Calculated properties

Calculations on substitutional strontium on the sodium site (SrNa) (site 2 of 2) in CdNa$_2$S$_4$Sn (I$\bar{4}$) (1 in 8) with DFT-r2SCAN (remark: doubtful) yield a c lattice constant of 9.518 Å.

With DFT-HSE06, we obtain for a neutral Mg interstitial in MgYZn4 (P6/mmm) (36-atom cell, from the pure elements) (remark: doubtful: it includes the strain energy of another functional's geometry) a ΔE$_f$ of 1.32 eV.

Calculations on neutral argon at an interstitial site (Ar$_\text{i}$) in Au$_5$Ba$_2$Ge$_3$ (P$\bar{4}$m2) (30-atom cell, from the pure elements) with vdW-DF2 (remark: doubtful: it includes the strain energy of another functional's geometry) yield a ΔE$_f$ of 4.81 eV.

Calculations on Mg4Sc5Ni (P4/mmm) with DFT-r2SCAN yield a cell length a of 3.222 Å, a c lattice constant of 21.05 Å, a ρ of 2.892 g/cc, a ⟨d$_{NN}$⟩ of 3.049 Å and a min. internuclear distance of 2.723 Å.

With HISS, we obtain for the AlY4Cl5 (010) surface (C2/m) (film 7.5 angstroms in thickness) a computed minimum direct band gap of 0.389 eV.

With MACE-MPA-0 (machine-learned potential), we obtain for a neutral gallium-on-silicon antisite defect (GaSi) in Fe$_3$GaSi$_2$ (P6/mmm) (36-atom cell, from the pure elements) a ΔE$_f$ of 0.45 eV.

With PET-OMat-S (machine-learned potential), we obtain for Li$_2$MgS$_3$SeSi (Cm) a bulk elastic modulus of 42 GPa.

With DFT-PBEsol, we obtain for InNi$_8$Sc$_3$ (R3m) (remark: doubtful: it relaxed to a cell whose proportions differ from the given one's by over 8%) a DOS within ~0.4 eV of E$_F$ of 0.827 states/eV per atom.